First-principles data

crystal & system & theory & mean Bader charge on 2 B atoms at 3.6 Å from the defect centre [e] \\
\hline
hexagonal boron nitride & O at the N position paired with Si at the B position (O_N–Si_B), using measured cell parameters, net charge 0 & DFT-r2SCAN & 2.22 \\